Compound; Space group; Theory; Reflectivity at 450 nm [%]; Reflectivity at 550 nm [%]; Reflectivity at 633 nm [%]; Reflectivity at 650 nm [%]
palladium thallium antimonide (Pd5TlSb); P4/mmm; r²SCAN; 57; 65; 70; 70
intermetallic Sc6IrPt5; Cmmm; r²SCAN; 19; 55; 64; 65
strontium tin germanide (SrSn2Ge2); P-3m1; r²SCAN; 61; 59; 55; 54
lanthanum niobium manganese germanide (LaNbMnGe2); I-4m2; r²SCAN; 45; 50; 47; 46
lanthanum nickel carbide (La2NiC4); Ibam; r²SCAN; 37; 43; 41; 41
scandium hafnium titanium phosphide (Sc2HfTiP4); P2/m; r²SCAN; 38; 38; 38; 38
intermetallic Zr3Pd4Ga4; Immm; r²SCAN; 51; 56; 59; 59
Ti3Se3S; P63/m; r²SCAN; 28; 37; 34; 35
niobium palladium carbide (Nb3PdC); Cmcm; r²SCAN; 51; 58; 58; 58
scandium germanide (Sc2Ge); P4/nmm; r²SCAN; 51; 52; 51; 50
Fe2RhSi; F-43m; r²SCAN; 45; 59; 63; 62
intermetallic Ba3Pd4Zn2; C2/m; r²SCAN; 45; 43; 47; 49